When dissolved Zn in Nb2N (P-31m) (rich limits set by the pure elements or spontaneous vacancies, ignoring other compounds) is calculated with PBEsol on r2SCAN geometries (remark: the same calculation in r2SCAN missed its lab check), the equilibrium activation energy for diffusion by the Nb vacancy mechanism, relative to its most stable site (Nb-rich limit) is 6.13 eV and the activation energy for Nb-vacancy-mediated diffusion at equilibrium under N-rich conditions, referenced to the most stable site is 4.52 eV.
When dissolved Ag in NbC (Fm-3m) (element-rich limits at μi = μi(pure element) or where a vacancy formation energy reaches zero, other compounds neglected) is calculated with optB86b-vdW on r2SCAN geometries (remark: the same calculation in r2SCAN missed its lab check; this route is in doubt), the equilibrium activation energy for diffusion by the Nb vacancy mechanism, relative to its most stable site (Nb-rich limit) is 6.96 eV, the activation energy for C-vacancy-mediated diffusion at equilibrium under Nb-rich conditions, referenced to the most stable site is 3.09 eV, the activation energy for Nb-vacancy-mediated diffusion at equilibrium under C-rich conditions, referenced to the most stable site is 6.69 eV and the equilibrium activation energy for diffusion by the C vacancy mechanism, relative to its most stable site (C-rich limit) is 3.32 eV.
We ran DFT-r2SCAN on dissolved Y in NbN (P-6m2) (element-rich limits at μi = μi(pure element) or where a vacancy formation energy reaches zero, other compounds neglected) (remark: this method missed its lab check) and found that its equilibrium activation energy for diffusion by the Nb vacancy mechanism, relative to its most stable site (Nb-rich limit) is 5.97 eV and its activation energy for Nb-vacancy-mediated diffusion at equilibrium under N-rich conditions, referenced to the most stable site is 3.31 eV.